{"compound": "a single Ru adatom at an A step (with a square microfacet), with Co in every third site of its edge, of Ru(0001)", "method": "transition-state theory on r2SCAN+rVV10 with PBEsol's prefactor", "remark": "this method missed its lab check on barriers; functionals disagree on its spin; the added element's arrangement is assumed", "hop frequency per pathway on the terrace at 25 °C [s⁻¹]": 190, "hop frequency per pathway on the terrace at 100 °C [s⁻¹]": 22000, "hop frequency per pathway on the terrace at 250 °C [s⁻¹]": 5.1e+06, "hop frequency per pathway on the terrace at 400 °C [s⁻¹]": 1e+08}
{"compound": "isolated Ta adatom at the B-type step (triangular microfacet) on Hf(0001)", "method": "transition-state theory on RPBE with PBEsol's prefactor", "remark": "the same calculation in r2SCAN+rVV10 missed its lab check on barriers; the adatom is metastable, as it's lower once it enters or rearranges the surface; only a scale, as the barrier is under 3 kT", "hop frequency per pathway on the terrace at 25 °C [s⁻¹]": 2e+11, "hop frequency per pathway on the terrace at 100 °C [s⁻¹]": 2.9e+11, "hop frequency per pathway on the terrace at 250 °C [s⁻¹]": 4.4e+11, "hop frequency per pathway on the terrace at 400 °C [s⁻¹]": 5.6e+11}